{"compound": "Ho-doped tetragonal (P42/nmc) HfO₂ with Ho on 18.8% of cation sites and compensating vacancies on 4.69% of O sites", "system": "0 GPa, Hf₂₆Ho₆O₆₁ quasirandom supercell, single configuration", "method": "HSE06 on r2SCAN+rVV10 geometries", "remark": "not checked against measurements; the polar phase is strongly distorted; the tetragonal cell is distorted, and is tetragonal only on average; nearer to cubic than to tetragonal; 4f levels left out", "highest filled level relative to the polar Pca21 phase's (aligned at the anions) [eV]": 0.06, "lowest empty level relative to the polar Pca21 phase's (aligned at the anions) [eV]": 0.38}
{"compound": "HfZrO₄", "space_group": "Pc", "system": "Va_{O}-Ta_{Hf} complex, ordered alloy, lowest-energy configuration for each charge state", "method": "DD-r2SCAN", "remark": "its two charges lie on unlike sites or axes; not checked against measurements", "transition level above valence band (+3/+1) [eV]": 3.90, "pressure coefficient of the transition level's height above the valence band (+3/+1) [meV/GPa]": -15, "pressure coefficient of the transition level's depth below the conduction band (+3/+1) [meV/GPa]": 29}
{"compound": "H₂* → 2 H* on C₂H₅-precovered Ru(0001) (3.9 C₂H₅/nm²)", "system": "slab cell with a surface area of 1.02 nm²", "method": "harmonic transition-state theory on RPBE//rev-vdW-DF2", "remark": "any barrier to entering the layer is left out", "log10 of the reaction probability per collision from the gas (300 °C, if the layer doesn't block it)": -1.3}
{"compound": "a Si dangling bond (backed by two O and one Si) near the interface of SiO2 on Si(111)", "system": "1.4 Å into the amorphous SiO2 from interface 1, total charge 0, reaction: Si• + HCl → Si-Cl + H", "method": "LC-ωPBE + transition-state theory with a kT/h prefactor", "remark": "one path at one site in one model; the released atom ends up bonded, not free; an end point may not be fully relaxed; more than one step, with one saddle converged; not checked against measurements", "log10 of the zero-point-corrected reverse rate per second (at 125 °C)": -7.0, "log10 of the zero-point-corrected reverse rate per second (at 400 °C)": 1.4}
{"compound": "hydroxylated α-cristobalite SiO₂(101) (single silanols, 4.9 OH/nm²)", "system": "surface O atom (bonded to Si, and to V of the adsorbate; 0.4 Å below the adsorbate-free surface's top heavy atom) beside the adsorbed product of the step O-VCl3* + H2O + H2O → O-VCl2(OH)* + HCl + H2O (earlier: VCl4 binds at O-H and loses Cl as HCl), adsorbate coverage of 0.61 per nm²", "method": "HSE06 ΔSCF on r2SCAN+rVV10 geometries", "remark": "its lab check passed, but had no case like this; the product may have lower forms", "core-level O 1s binding energy (from the vacuum level of the adsorbate-free surface, calibrated to one measured line) [eV]": 537.74, "core-level O 1s binding-energy shift (relative to the substrate's own line) [eV]": -0.21}
{"compound": "amorphous multicomponent oxide with In, Ga and Zn cations in a mole ratio of 5:1:6", "system": "H atom (of a hydroxyl; nearest O at 0.969 and 2.35 Å; its O has In at 2.19 Å (which has 5 O), In at 2.19 Å (6 O), In at 2.25 Å (5 O)) at interstitial H (charge +1; as a hydroxyl; nearest metals In at 2.5 Å, In at 2.6 Å, In at 2.7 Å, Ga at 2.7 Å and Zn at 3.0 Å)", "method": "DFT-r2SCAN", "remark": "such values missed their lab check, which had only other elements; a learned potential made the glass", "quadrupole coupling C_Q of ²H [MHz]": 0.292, "field-gradient asymmetry η": 0.03}
{"compound": "surface reaction H₂O(ads) + I(ads) → HI(ads) + OH(ads) on Co/Si-terminated CoSi₂(110)", "method": "RPBE//rev-vdW-DF2", "remark": "not checked against measurements", "reaction energy (each species adsorbed separately) [eV]": 0.51}
{"compound": "the aqueous cleavage of the Si-Si bond of Si(NH2)3-SiH3 (a cluster model of silicon-rich nitride) by HF2⁻", "system": "3 further explicit waters, etchant at 1 mol/L, associative path", "method": "LC-ωPBE-D3(BJ)/SMD//B3LYP-D4", "remark": "this method missed its lab check; the change with temperature is unreliable; probably overstates the barrier, as another protonated group would leave first; a lower path may exist", "log10 of the Eyring rate per bond in s⁻¹ (80 °C, 1 mol/L of etchant)": 2.2}
{"compound": "gas-phase ligand exchange W((CH3)3CN)2(N(CH3)2)2 + BH3 → WH((CH3)3CN)2(N(CH3)2) + BH2N(CH3)2", "method": "transition-state theory with Eckart tunneling on PW6B95-D3(BJ)//ωB97X-D3(BJ)", "remark": "not checked against measurements; in ωB97M-V at 300 °C it's limited by collisions, so only an upper bound; overstated, as the saddle lies below the reactants", "log10 of the rate constant in cm³ molecule⁻¹ s⁻¹ (100 °C, high-pressure limit)": -9.2, "log10 of the rate constant in cm³ molecule⁻¹ s⁻¹ (200 °C, high-pressure limit)": -9.2, "log10 of the rate constant in cm³ molecule⁻¹ s⁻¹ (300 °C, high-pressure limit)": -9.1, "log10 of the rate constant in cm³ molecule⁻¹ s⁻¹ (400 °C, high-pressure limit)": -9.1}
{"compound": "cubic diamond (C)", "system": "Si_{C}-Mg_{C} complex, charge +1, spin 1/2, about Cs symmetry, nucleus: C with 3 C at 1.52 to 1.54 Å and 1 Si at 1.82 Å, 3.0 Å from the atom with the most spin, mean of 2 alike", "method": "PBEsol on HSE06 geometries", "remark": "probably depends on the cell's size", "isotropic ¹³C hyperfine coupling a [MHz]": 1.85, "axial ¹³C hyperfine coupling b (A∥ = a + 2b) [MHz]": 2.44, "net spin on the atom (in its Voronoi cell) [electrons]": 0.018}
{"compound": "Zn,O-codoped wurtzite AlN with 4.17% of the cation sites occupied by Zn and 4.17% of the anion sites by O", "system": "stress-free, single Al₄₆Zn₂N₄₆O₂ special quasirandom structure, lowest-barrier path found without constraints for polarization reversal in 48 formula units", "method": "DFT (LDA)", "remark": "not checked against measurements", "switching barrier [meV per formula unit]": 91.8}
{"compound": "zincblende SiGe", "system": "point defect Hg_{Si}, an ordered alloy, charge -1, spin 1/2, about Cs symmetry, nucleus: Ge with 4 Si at 2.39 to 2.40 Å, 3.82 Å from the atom with the most spin", "method": "r2SCAN on HSE06 geometries", "remark": "sensitive to the k-mesh; the isotropic part lacks core polarization", "isotropic ⁷³Ge hyperfine coupling a [MHz]": -7.73, "axial ⁷³Ge hyperfine coupling b (A∥ = a + 2b) [MHz]": -1.88}